HSE12s predicts that the (010) surface of ScHf5C6 (C2/m) (9.8 Å film) has a calculated band gap of 0.00 eV. HSE gives orthorhombic TiAl5(100) (#65) (slab thickness = 7.9 Å) a calculated band gap of 0.00 eV. HSE gives the (0001) surface of TiAl (R-3m) (9.1 Å film) (remark: doubtful: it includes the strain energy of another functional's geometry) a surface energy of 0.66 J/m². r2SCAN+SOC gives Sn_Al (5-fold site) in tetragonal La2AuZn4Al3 (#115) (site fraction 1/12) a density of states within about 0.4 eV of the Fermi level of 0.421 states/eV per atom. r²SCAN predicts that Si substituting for Pt in Pt3Al (Pm-3m) (16.7% Si) has a mean distance from the doped site to its 12 nearest neighbours of 2.741 Å and a change in volume per atom of -1.206 %. MS0 gives trigonal Na6OTe2(10-10) (#164) (slab thickness = 17.6 Å) an electron affinity of 2.89 eV. DFT-LDA predicts that triclinic Sn2HgBi2(100) (#2) (slab thickness = 4.4 Å) has a surface energy of 0.57 J/m². HSE gives Sr3ScCrO6 (R-3c) (remark: not the ground state) an energy of formation of -2.98 eV per atom.